DFT results

Task: estimate the r²SCAN ΔSCF on r²SCAN+rVV10 geometries result for a surface Ga atom (bonded to 3 O, and to Cl of the adsorbate; 0.1 Å below the adsorbate-free surface's top heavy atom; Ga-O 1.81 to 1.87 Å, Ga-adsorbate Cl 2.31 Å) beside reacted SiMe3Cl (split into C3H9Si (on O) and Cl (on Ga)) on clean (010) surface of β-Ga2O3 (θ = 0.73 nm⁻²) (remark: its lab check passed, but had no case like this; the surface is metastable, as it has a lower form; its calibration, in a metal, may not carry over; other products may be lower).
Answer: core-level Ga 2p3/2 binding energy (from the vacuum level of the adsorbate-free surface, calibrated to one measured line) 1124.00 eV